DFT results

Formula & System & Functional & Remark & Quadrupole coupling C_Q of ¹⁷O [MHz] \\
\hline
melt-quenched amorphous InGaZnO4 (quench rate 270 K/ps) & O atom (bonded to 2 In and 1 Ga; 3.89 Å from the defect) at an O vacancy (charge +2; the missing O was bonded to 3 In and 1 Zn; nearest metals In at 1.8 Å, Zn at 2.2 Å, In at 2.4 Å, In at 2.6 Å and Zn at 3.3 Å) & LAK on r2SCAN geometries & such values missed their lab check; a learned potential made the glass; includes a lasting rearrangement of the glass & 5.54 \\